Calculations on Pt2 Rh1 Y1 Zn3 Zr2 [Amm2, no. 38] with DFT-r2SCAN yield a field gradient Vzz (Y) of -4.46 ×10²¹ V/m², a field gradient's asymmetry (Y) of 0.11, a field gradient Vzz (Zr) of -2.88 ×10²¹ V/m², a field gradient's asymmetry (Zr) of 0.91, a quadrupole coupling size (Zr) of 12.3 MHz and a highest NQR line (Zr) of 3.29 MHz.